orthorhombic La2Br4ICl in Amm2 (at 1 GPa) was studied in HSE06 hybrid DFT, where its calculated E_gap equals 3.32 eV.
cubic YScF6 in Fm-3m was studied in DFT (PBEsol), where its wavenumber of the lowest-lying optical phonon at the Brillouin zone centre (negative if imaginary) equals 28.71 cm⁻¹, its ε∞ (isotropic average) equals 2.106, its orientationally averaged refractive index in the long-wavelength limit equals 1.451 and its ne − no equals 0.000.
orthorhombic Ag2CdGeS2Se2 in Fmm2 (on the lattice of Ag2CdSiS2Se2) was studied in PBEsol+D3(BJ), where its calculated E_gap equals 0.19 eV.
Within DFT (PBEsol), tetragonal SrMg2PtGe in I4mm is found to have a room-temperature resistivity of 16.0 μΩ cm.